{"compound": "bimolecular oxidative-addition reaction between IrH(PF3)3(g) and Si2H6(g) producing IrH(SiH3)2(PF3)3(g)", "method": "ωB97X-D3(BJ)", "Hirshfeld charge on the Ir in the first reactant [e]": -0.23, "Si-Si distance (reacting bond in the second reactant) [Å]": 2.33, "Si-Si Mayer bond order (reacting bond in the second reactant)": 0.95, "Hirshfeld charge on the Si at the reaction site in the second reactant [e]": 0.2}